Simulation summary

| Formula | Symmetry | Theory | Remark | Mixing enthalpy with respect to R-3c WO<sub>3</sub> and R-3c SeO<sub>3</sub> [meV atom⁻¹] |
|---|---|---|---|---|
| WSeO<sub>6</sub> | R-3, #148 | hybrid DFT (HSE06) | doubtful: it includes the strain energy of another functional's geometry | -16.34 |